First-principles data

## Mg4CdZnTe2Se4 [P21, monoclinic]
r2SCAN+rVV10 results
enthalpy of formation: -1.11 eV atom⁻¹

## TlBi2Te4 [R-3m]
r2SCAN+rVV10 results
enthalpy of formation: -0.24 eV atom⁻¹

## Na8GdGa4AlGe6O24(BH4)2 [P-4]
r²SCAN results
enthalpy of formation: -1.76 eV atom⁻¹

## Pr4Th6H6Se15 [P63/m]
r²SCAN results
enthalpy of formation: -1.81 eV atom⁻¹

## AgAu2TaTe4 [P-42m, tetragonal]
r2SCAN+rVV10 results
enthalpy of formation: -0.20 eV atom⁻¹

## CdSiAs2 [Pca21, orthorhombic]
r²SCAN results
enthalpy of formation: -0.20 eV atom⁻¹
experiment: CdSiAs2 (I-42d): formation enthalpy -74.5 kJ/mol

## Cs11Sb3O13 [P1, triclinic]
r²SCAN results
enthalpy of formation: -1.61 eV atom⁻¹

## Er2GeI2 [R-3m, rhombohedral]
optB86b-vdW results
enthalpy of formation: -1.24 eV atom⁻¹

## PbSnNb2S4 [P3m1, trigonal]
r²SCAN results
enthalpy of formation: -0.93 eV atom⁻¹

## face-centered cubic Au
r2SCAN+rVV10 results
enthalpy of formation: 0.00 eV atom⁻¹

## V2Mo2O11 [Pmmn, orthorhombic]
r²SCAN results
enthalpy of formation: -2.22 eV atom⁻¹

## Zr10As11 [P-6m2, hexagonal]
r²SCAN results
enthalpy of formation: -1.23 eV atom⁻¹

## RuIr3 [P63/mmc, hexagonal]
r²SCAN results
enthalpy of formation: 0.00 eV atom⁻¹

## GdCu8Cd3GaGe3Te4Se12 [Cm]
r2SCANh results
enthalpy of formation: -0.52 eV atom⁻¹

## Li2MgSiTe2Se2 [C2, monoclinic]
r2SCAN+rVV10 results
enthalpy of formation: -0.91 eV atom⁻¹

## LiMg14InSeS15 [P4mm, tetragonal]
HSE06 results
enthalpy of formation: -1.49 eV atom⁻¹